DFT results

r2SCAN+rVV10 gives a surface W atom (bonded to 10 W, and to F of the adsorbate; level with the adsorbate-free surface's top heavy atom; one of 2 alike) beside reacted CF2 (split into CF (on W) and F (on W)) on pristine W(110) (surface coverage 0.88 nm⁻²) (remark: other products may be lower) a minimum W–W bond length of 2.67 Å, a maximum W–W bond length of 3.20 Å and a length of the W-F bond to the adsorbed species of 2.11 Å.